Simulation summary

When InPbCsBr6 (#149) is calculated with SevenNet-l3i5 (machine-learned potential), the formation energy is -1.21 eV/atom.

We ran BEEF-vdW on Co2Sc5 (#15) (remark: doubtful: it includes the strain energy of another functional's geometry) and found that its formation energy is -0.23 eV/atom.